Computed values

formula; symmetry; system; functional; remark; result
SnF2Br2; Cmmm; -1.2% biaxial strain in the (010) plane; rVV10; -; mean electron mass 0.32 electron masses
monoclinic ordered In0.5Sc0.5N; C2/m, no. 12; -; PET-OMAD-S (machine-learned potential); without LO-TO splitting; top optical phonon 574 cm⁻¹